Q: What does PBE+SOC give for Ni₆BSn₂ in P-62m, No. 189?
A: The density of states within about 0.2 eV of the Fermi energy is 0.479 states/eV per atom.